First-principles data

With PET-MAD-S 1.6 (machine-learned potential), we obtain for trigonal ReWMoO9 (P3m1, no. 156) a mean atomic volume of 13.5 Å^3/atom.
With hybrid DFT (HSE06), we obtain for CuPt-type In0.5Ga0.5As a computed min. direct gap of 0.443 eV. Experimentally, In0.5Ga0.5As (alloy, F-43m) has a band gap of 0.72 eV (polycrystal, 300 K, direct, n = 5e16 to 2.5e18 cm-3, photoconductivity).
Calculations on a (010) slab of orthorhombic MoSi2C3 (Imm2, no. 44) (4.8-Å-thick slab) with DFT (PBE) yield an electronic density of states near the Fermi level (within about 0.2 eV) of 0.153 states/eV per atom.
Calculations on a (110) slab of cubic Co (cobalt metal) (Fm-3m, no. 225) (9.8-Å-thick slab) with DFT (PBEsol) yield a magnetic moment of 1.67 μB per atom.
With RPBE, we obtain for a neutral Ga vacancy in a sheet of GaTe (36-atom cell) (remark: doubtful: the moment doesn't fit the electron count, so bands are partly filled on this k-mesh) a total spin magnetic moment of the cell of 0.589 Bohr magnetons and a maximum atom-resolved spin moment of 0.178 Bohr magnetons.
Calculations on Pd substituting for Cu in Be2Cu (Fd-3m) (12.5% Pd) with BLYP yield an electronic density of states near the Fermi level (within about 0.4 eV) of 0.175 states/eV per atom.
With PBEsol+D3(BJ), we obtain for the neutral C self-interstitial in calcite-type zinc(II) carbonate (40-atom simulation cell, with respect to the elemental phases) (remark: doubtful: it includes the strain energy of another functional's geometry) an E_form of 4.86 eV.
With rev-vdW-DF2, we obtain for a Cu substitutional on Hf in monoclinic hafnium(IV) oxide (P2_1/c, no. 14) (1 out of 8) a total spin magnetic moment of the cell of 1.002 Bohr magnetons and a maximum atom-resolved spin moment of 0.370 Bohr magnetons.
Calculations on a (010) slab of nisbite (nickel diantimonide) (15.7-Å-thick slab) with DFT (r2SCAN) yield a mean nearest-neighbor separation of 2.511 Å, a vertical distance between the film's topmost and bottommost nuclei of 14.38 Å and a closest atom–atom distance of 2.462 Å.
With DFT (r2SCAN), we obtain for a (110) slab of half-Heusler TaFeSb (18.9-Å-thick slab) (remark: doubtful) a mean nearest-neighbor separation of 2.514 Å, a vertical distance between the film's topmost and bottommost nuclei of 17.11 Å and a closest atom–atom distance of 2.394 Å.
With DFT (PBEsol), we obtain for tetragonal Zn4TeSe2S (P-42m, no. 111) a direction-averaged hole mass m_h (harmonic mean) of 0.220 m_0, a Hill shear modulus of 28.40 GPa, a polycrystalline Young's modulus (Hill) of 74.16 GPa, a maximum zone-centre phonon frequency ω_max of the modelled cell of 276.8 cm^-1, an excess enthalpy over a mechanical mixture of P-43m Zn4Se3S and P-43m Zn4Te3S of 13.52 meV/atom and a Poisson's ratio (Voigt–Reuss–Hill average) of 0.306.
Calculations on the (110) surface of LuNiZnIn (F-43m) (9.1 Å film) with DFT (PBEsol) yield an E_surf of 1.25 J/m2.